DFT-r2SCAN predicts that Li2SrRu2O7 [I4/mmm] has a hole effective mass in the ab plane of 1.2 m0 and a hole effective mass along [001] of 16 m0.